First-principles data

hexagonal Zr3Cu4Si2 [P-62m] was studied in r2SCAN+D3(BJ), where its density of states within about 0.2 eV of the Fermi energy equals 0.344 states/eV per atom.